First-principles data

Task: estimate the r2SCAN result for diffusion of the pair of substitutional Cu and a vacancy on Ta sites along the (10-13) twin boundary in WC-type TaN (remark: not checked against measurements; not relaxed in its magnetic state).
Answer: segregation energy from the same defect in bulk TaN (negative if bound) -3.14 eV